Computed values

Pd2Bi2Te [Cmc21] was studied in r²SCAN, where its electronic density of states N(EF) with SO coupling equals 0.39 per eV per atom.
CaIr2P2 [P3221] was studied in HSE, where its calculated minimum direct energy gap equals 0.72 eV, its calculated Eg (with SOC) equals 0.57 eV and its calculated SOC-corrected minimum direct gap equals 0.59 eV.
Within r²SCAN, V4Cr3Ni [Pmmm] is found to have a mean atoms-in-molecules (AIM) basin volume for V of 11.2 Å^3, a mean atoms-in-molecules (AIM) basin volume for Cr of 13.7 Å^3 and a mean atoms-in-molecules (AIM) basin volume for Ni of 15.0 Å^3.
C24H28N2 [#2] was studied in r2SCAN+rVV10, where its shear modulus equals 4.9 GPa, its elastic modulus (E) equals 12.9 GPa, its Poisson's coefficient ν equals 0.32, its ρ equals 1.27 g cm⁻³, its incompressibility K equals 11.5 GPa and its A^U equals 3.4.
Ca2FeB10 [Pbam] was studied in r²SCAN, where its Vzz(Ca) equals 1.02 ×10²¹ V/m², its (Vxx − Vyy)/Vzz at the Ca site equals 0.70, its unsigned quadrupole coupling constant (QCC) of Ca equals 1.01 MHz, its Ca NQR frequency ν_NQR (highest line) equals 0.205 MHz, its Vzz(Fe) equals -3.90 ×10²¹ V/m² and its (Vxx − Vyy)/Vzz at the Fe site equals 0.86.
Within r²SCAN, Cu7P12S9Br7 [P63mc] is found to have a rate of change of the band gap with pressure of 5.4 meV/GPa, a calculated hydrostatic deformation potential of the gap (dE_g/dlnV) of -0.13 eV and an incompressibility K of 23.8 GPa.
Within r²SCAN, Fe5Al [#65] is found to have a net magnetic moment μ of 2.1 μB/atom.
Within r2SCAN+rVV10, Pd2InTe3 [#164] is found to have a mean atoms-in-molecules (AIM) basin volume for Pd of 19.3 Å^3, a mean atoms-in-molecules (AIM) basin volume for In of 22.5 Å^3 and a mean atoms-in-molecules (AIM) basin volume for Te of 28.7 Å^3.
Cs2Ca2US6 [C2/m] was studied in r2SCAN+rVV10, where its electron effective mass mn* (density of states) equals 32 m_e, its electron effective density of states (Nc) at room temperature equals 4.6e+21 cm⁻³, its energy separation to the next conduction band equals 0.30 eV, its hole eff. mass equals 2.4 m_e, its hole DOS mass mdh equals 3.3 m_e and its effective density of states in the valence band at room temperature equals 1.5e+20 cm⁻³.
Within r²SCAN, LiCuPaS3 [P21/m] is found to have a formation enthalpy of -1.4 eV/atom.
Ba4Ag2O [I4/mmm] was studied in r²SCAN, where its formation enthalpy equals -0.9 eV/atom.
Within r²SCAN, Mg4NiIr [#123] is found to have a Drude plasma energy ħΩ_p of 4.65 eV, a square root of the mean-square Fermi velocity of 6.24 ×10⁵ m/s, a figure of merit ρ0λ of 16.2 ×10⁻¹⁶ Ω m², a ħω_p,min of 4.40 eV, a largest principal value of ωp of 5.11 eV and a ρ0λ along the best axis of 15.8 ×10⁻¹⁶ Ω m².